Computed values

Calculations on Ti6Mn5Ru in Immm with DFT (r2SCAN) yield a site moments (Ru) of 0.24 μB.
Calculations on Rh1 Sb1 Y4 in #15 with DFT (r2SCAN) yield a site moments (Rh) of -0.11 μB.
With r2SCAN+U, we obtain for Cr2 O12 P3 in #167 a site moments (Cr) of 1.72 μB.
With DFT (r2SCAN), we obtain for BaYNi10 in Pmmm a site moments (Ba) of -0.05 μB and a site moments (Y) of -0.08 μB.
Calculations on Cl8 Cr1 Na5 in #65 with r2SCAN+U+rVV10 yield a site moments (Cr) of 2.76 μB.
Calculations on Ba3YRh2O9 in P-3m1 with DFT (r2SCAN) yield a site moments (Rh) of 0.72 μB.
Calculations on Ba8 Ga2 In1 in #44 with DFT (r2SCAN) yield a site moments (In) of -0.07 μB and a site moments (Ga) of -0.18 μB.
Calculations on CaCo(PO4)2 in C2/m with r2SCAN+U yield a site moments (Co) of 2.87 μB.